Q: What does r2SCAN on r2SCAN+rVV10 geometries give for a C atom (in C6H18N3Sn; bonded to 3 H and N; one of 6 alike) of reacted Sn(NMe2)4 (split into C6H18N3Sn (on Ir) and C2H6N (on Ir)) on Ir(111) (clean surface) (surface coverage 0.98 nm⁻²) (remark: other products may be lower)?
A: The Bader charge of C (ground state) is 0.32 e, the Bader charge of C (with the core hole, counting its charge) is -0.80 e, the adsorbate's gain of Bader electrons with the core hole (which overstates the charge transfer) is 0.62 and the range of the initial-state C 1s shifts over the like atoms (highest less lowest) is 0.16 eV.

Task: estimate the r2SCAN on r2SCAN+rVV10 geometries result for a C atom (in C6H16NSi; bonded to H, 2 C and N; one of 2 alike) of reacted SiH3(NiPr2) (split into C6H16NSi (on Al and O) and H (on Al)) on bare alpha-Al2O3 (0001) (surface coverage 0.73 nm⁻²) (remark: other products may be lower).
Answer: Bader charge of C (ground state) 0.28 e, Bader charge of C (with the core hole, counting its charge) -0.76 e, adsorbate's gain of Bader electrons with the core hole (which overstates the charge transfer) 0.12 and range of the initial-state C 1s shifts over the like atoms (highest less lowest) 0.05 eV

Q: What does r2SCAN on r2SCAN+rVV10 geometries give for a C atom (bonded to 3 F and C; 2.7 Å above the adsorbate-free surface's top heavy atom) of intact adsorbed hexafluoroacetylacetone (enol) on CoSi2(111) without adsorbates, its outer trilayer consisting of one Co plane between two Si planes (surface coverage 0.91 nm⁻²)?
A: The Bader charge of C (ground state) is 1.85 e, the Bader charge of C (with the core hole, counting its charge) is 0.85 e and the adsorbate's gain of Bader electrons with the core hole (which overstates the charge transfer) is 0.61.

Task: estimate the r2SCAN on r2SCAN+rVV10 geometries result for a C atom (in C6H20InN3; bonded to 3 H and N; 1.5 Å above the adsorbate-free surface's top heavy atom; one of 5 alike) of reacted In(NMe2)3 (turned into C6H20InN3 (with H2 from the slab, on O)) on α-cristobalite SiO2(101) with 4.9 Q³ silanols/nm² (surface coverage 0.61 nm⁻²) (remark: other products may be lower).
Answer: Bader charge of C (ground state) 0.33 e, Bader charge of C (with the core hole, counting its charge) -0.77 e, adsorbate's gain of Bader electrons with the core hole (which overstates the charge transfer) 0.09 and range of the initial-state C 1s shifts over the like atoms (highest less lowest) 0.72 eV

Task: estimate the r2SCAN on r2SCAN+rVV10 geometries result for a C atom (bonded to 3 H and Hf; one of 2 alike) of intact adsorbed HfCp2Me2 on bare Ru(0001) (coverage 0.99 per nm²) (remark: at best metastable, as a reacted form is lower).
Answer: Bader charge of C (ground state) -0.46 e

Task: estimate the r2SCAN on r2SCAN+rVV10 geometries result for a C atom (bonded to 3 H and Zr; one of 2 alike) of gaseous bis(cyclopentadienyl)dimethylzirconium (ZrCp2Me2) (isolated molecule).
Answer: Bader charge of C (ground state) -0.46 e and Bader charge of C (with the core hole, counting its charge) -1.20 e

Q: What does r2SCAN on r2SCAN+rVV10 geometries give for a C atom (in C4H11NSi; bonded to 3 H and C; C-C 1.52 Å) of reacted SiH3(NEt2) (split into C4H11NSi (on Al and Ru) and 2 × H (on Ru)) on clean RuAl(110) slab (surface coverage 1.00 nm⁻²) (remark: other products may be lower)?
A: The Bader charge of C (ground state) is 0.01 e.

Q: What does r2SCAN on r2SCAN+rVV10 geometries give for a C atom (bonded to O and Mo, and to Si of the surface) of intact adsorbed Mo(CO)6 on bare Si(100), with buckled dimers (p(2×2)) (coverage 0.85 per nm²) (remark: at best metastable, as a reacted form is lower)?
A: The Bader charge of C (ground state) is -0.10 e.